At the PET-OMat-S (machine-learned potential) level, Pt substituting for Na (site 2 of 2) in Na2Cd3S4 [P-43m] (1 in 8) shows a substitutional energy of 3.64 eV.